When TaNS in P21/c is calculated with MACE-MPA-0 (machine-learned potential), the ΔHf is -0.89 eV atom⁻¹. We ran MACE-MPA-0 (machine-learned potential) on Al2O2Te in I4/mmm, no. 139 and found that its ΔHf is -1.86 eV atom⁻¹. When Ti4Co7Si6 in Im-3m is calculated with DFT-PBEsol, the ΔHf is -0.82 eV atom⁻¹. When WNbIrPt in Pmm2, no. 25 is calculated with DFT (r2SCAN), the ΔHf is -0.43 eV atom⁻¹. We ran DFT-PBE on W2GeSiO8 in Pmmm, no. 47 and found that its ΔHf is -1.85 eV atom⁻¹. We ran r2SCAN+rVV10 on B20 MnGe (remark: doubtful: it includes the strain energy of another functional's geometry) and found that its ΔHf is -0.10 eV atom⁻¹. When In6S7 in P21/m is calculated with DFT-PBE (remark: doubtful: it includes the strain energy of another functional's geometry), the ΔHf is -0.49 eV atom⁻¹. We ran DFT-PBE on Nb3C2 in P63/mmc and found that its ΔHf is -0.39 eV atom⁻¹. When AgCuHgI4 in P222, no. 16 is calculated with vdW-DF (remark: doubtful: it includes the strain energy of another functional's geometry), the ΔHf is -0.63 eV atom⁻¹. We ran SevenNet-0 (machine-learned potential) on Cd2SnSe3 in P-3m1 and found that its ΔHf is -0.48 eV atom⁻¹. We ran WC on HfTaB2 in P4/mmm, no. 123 and found that its ΔHf is -0.56 eV atom⁻¹. When HfZr2SnO8 in I-4, no. 82 is calculated with DFT-PBE (remark: doubtful: it includes the strain energy of another functional's geometry), the ΔHf is -2.92 eV atom⁻¹. When W3O5Se4 in Amm2, no. 38 is calculated with DFT-PBE (remark: doubtful: it includes the strain energy of another functional's geometry), the ΔHf is -1.10 eV atom⁻¹. We ran r2SCAN+rVV10 on TaW2N3 in P-6m2, no. 187 and found that its ΔHf is -0.63 eV atom⁻¹. When ThBi2 in P4/nmm, no. 129 is calculated with DFT (r2SCAN), the ΔHf is -0.67 eV atom⁻¹. When Hf6C5 in C2/m is calculated with SevenNet-0 (machine-learned potential), the ΔHf is -0.94 eV atom⁻¹. We ran PBE+D3(BJ) on Ga4TeSeS2 in P3m1 and found that its ΔHf is -0.54 eV atom⁻¹. When AgAuCuBi in P3m1, no. 156 is calculated with DFT (r2SCAN) (remark: doubtful: it includes the strain energy of another functional's geometry), the ΔHf is 0.31 eV atom⁻¹. We ran DFT-PBEsol on Sn7Si in P3m1 and found that its ΔHf is 0.07 eV atom⁻¹. When Ta2VP3 in P-6 is calculated with r2SCAN+rVV10, the ΔHf is -0.37 eV atom⁻¹. We ran DFT-PBEsol on Na3Zr3In2C2 in P-4m2, no. 115 and found that its ΔHf is 0.12 eV atom⁻¹. We ran RPBE on AgInSe2 in P3m1 and found that its ΔHf is -0.35 eV atom⁻¹. In experiments on AgInSe2 (I-42d), the formation enthalpy is -241.8 kJ/mol. We ran PBE+D3(BJ) on BiScSe2Te in R3m and found that its ΔHf is -0.90 eV atom⁻¹. When Cs2PdBr4 in P4/mmm is calculated with DFT (r2SCAN), the ΔHf is -1.50 eV atom⁻¹.